Formula, System, Functional, Voronoi spin population of the atom [electrons]
baddeleyite (zirconium dioxide), "gold on the zirconium site, charge -2, spin 1/2, about C1 symmetry, nucleus: Au with 4 O at 2.06 to 2.22 Å, part of the defect and with the most spin", r²SCAN on HSE06 geometries, 0.513